Simulation summary

Crystal  Symmetry  System  Functional  Result
wurtzite GaN  P63mc  Si on N's site  HSE  nearest-neighbour Si–N distance, charge state +5 1.87 angstrom; off-center displacement of Si (charge state +5) 1.18 angstrom; nearest-neighbour Si–N distance, charge state +3 1.79 angstrom; off-center displacement of Si (charge state +3) 1.36 angstrom; nearest-neighbour Si–Ga distance, charge state +1 2.24 angstrom; off-center displacement of Si (charge state +1) 0.12 angstrom
h-boron nitride  No. 194  interstitial Si atom (Siᵢ)  r2SCAN+rVV10  nearest-neighbour Si–N distance, charge state +2 1.97 angstrom; nearest-neighbour Si–B distance, charge state +1 2.17 angstrom; nearest-neighbour Si–N distance, charge state 0 1.98 angstrom; nearest-neighbour Si–N distance, charge state -1 1.97 angstrom; nearest-neighbour Si–B distance, charge state -2 1.97 angstrom; nearest-neighbour Si–B distance, charge state -3 1.99 angstrom